{"formula": "interface-adjacent As vacancy in the Al₂O₃/In₀.₅Ga₀.₅As(001) heterostructure with a cation-terminated In₀.₅Ga₀.₅As surface", "case": "depth 7.9 Å into In₀.₅Ga₀.₅As from interface 1 (top cation-terminated In₀.₅Ga₀.₅As(001)/Al₂O₃ interface), bonded to 2 Ga and 2 In", "xc": "HISS", "remark": "one site in one model; one charge is only metastable; not converged with the cell's size; the same calculation in HSE06 missed its lab check", "thermodynamic charge-state transition energy (+1/-1) from the valence band top of In₀.₅Ga₀.₅As [eV]": 0.95, "thermodynamic charge-state transition energy (0/-1) from the valence band top of In₀.₅Ga₀.₅As [eV]": 0.94, "thermodynamic charge-state transition energy (-1/-2) from the valence band top of In₀.₅Ga₀.₅As [eV]": 1.39}